Simulation summary

With transition-state theory on r2SCAN+rVV10, we obtain for the reaction O-H* + Ru(EtCp)2 → O-Ru(EtCp)* + EtCpH (Ru(EtCp)2 = bis(ethylcyclopentadienyl)ruthenium) at a full inhibitor layer of octylphosphonic acid (bound by OctPO3H2 + OH* → PC8H18O3* + H2O; 4.1 per nm²), less one molecule per cell, on amorphous SiO2 with 4.1 OH per nm² (1.45 nm² cell, gas at 10 Pa) (remark: not checked against measurements; from a constrained structure, not a true saddle; one patch of a glass that a learned potential made; the reference layer relaxed to a lower form; the slab has a lower form; with estimated vibrations) a log10 of the prefactor of the reaction from the adsorbed state in s⁻¹ (250 °C) of 11.1 and a log10 of the rate constant of the reaction from the adsorbed state in s⁻¹ (250 °C) of -21.0.
With transition-state theory on r2SCAN+rVV10, we obtain for the reaction MoCl5 → MoCl5* (between the inhibitors) at a full inhibitor layer of pinacolborane (bound by HBpin → BC6H12O2* + ½ H2; 2.7 per nm²) on bare W(110) (1.48 nm² cell, gas at 10 Pa) (remark: not checked against measurements; each molecule is taken to wait as the bound ion; from a constrained structure, not a true saddle; the adsorbed precursor is ionized, so this holds only at about one per cell; the inhibitors move aside, over an unknown barrier; the top may be a constrained point on the way into the layer; with estimated vibrations) a log10 of the net rate per site in s⁻¹, ignoring competing reactions (250 °C) of 1.3, a log10 of the net rate per site in s⁻¹, ignoring competing reactions (400 °C) of 3.6 and a log10 of the net rate per site in s⁻¹, ignoring competing reactions (550 °C) of 4.0.
Calculations on the reaction O-[C3H9Si]* + ZrCl4 → O-ZrCl3* + [C3H9Si]Cl at a full inhibitor layer of (dimethylamino)trimethylsilane (bound by SiMe3(NMe2) + H* → SiC3H9* + C2H7N; 2.5 per nm²) on a-HfO2 slab with 6.7 surface OH per nm² (lateral cell area 1.19 nm², under 10 Pa of gas) with transition-state theory on ωB97M-V//r2SCAN+rVV10 (remark: not checked against measurements; one patch of a glass that a learned potential made; with estimated vibrations) yield a log10 of the rate constant of the reaction from the adsorbed state in s⁻¹ (250 °C) of 1.6.
With r2SCAN+rVV10, we obtain for the reaction [C2H5S]* + Mo(CO)6 → [C2H5S]Mo(CO)5* + CO at a full inhibitor layer of diethyl sulfide (bound by Et2S → C2H5S* + C2H5*; 2.2 per nm²), less one molecule per cell, on clean (100)-oriented TiN surface (in-plane cell area 1.78 nm²) (remark: an unconfirmed saddle) a reacting Mo-S distance at the transition state of 3.11 Å and a reacting Mo-C distance at the transition state of 2.61 Å.
With transition-state theory on optB88-vdW//r2SCAN+rVV10, we obtain for the reaction [C5H14NSi]* + InCp → C5H5* + [C5H14NSi]In* (InCp = (cyclopentadienyl)indium) at a full inhibitor layer of (dimethylamino)trimethylsilane (bound by SiMe3(NMe2) → SiC5H14N* + ½ H2; 2.0 per nm²) on clean (110) surface of molybdenum (lateral cell area 1.54 nm², under 10 Pa of gas) (remark: not checked against measurements; from a constrained structure, not a true saddle; the final products' energy is unknown; with estimated vibrations) a log10 of the net rate per site in s⁻¹, ignoring competing reactions (150 °C) of -7.8, a log10 of the net rate per site in s⁻¹, ignoring competing reactions (250 °C) of -6.4 and a log10 of the net rate per site in s⁻¹, ignoring competing reactions (350 °C) of -5.4.
With optB88-vdW//r2SCAN+rVV10, we obtain for the reaction [C4H9S]* + SiH(NMe2)3 → NMe2* + [C4H9S]SiH(NMe2)2 (SiH(NMe2)3 = tris(dimethylamino)silane) at a full inhibitor layer of butanethiol (bound by BuSH → C4H9S* + ½ H2; 6.1 per nm²), less one molecule per cell, on clean (111) surface of copper (in-plane cell area 1.48 nm²) (remark: not checked against measurements; from a constrained structure, not a true saddle) a transition-state energy (relative to the separated reactants) of 2.82 eV and an activation barrier (from the adsorbed state) of 3.54 eV.
With r2SCAN+rVV10, we obtain for the reaction HfCp(NMe2)3 → Hf(C5H5)(NMe2)2* + NMe2* (HfCp(NMe2)3 = (cyclopentadienyl)tris(dimethylamido)hafnium) on Ru(0001), with a full layer of H in fcc hollows (1.01 nm² cell) (remark: not checked against measurements) a reaction energy (from the separated reactants to the adsorbed products) of -0.23 eV.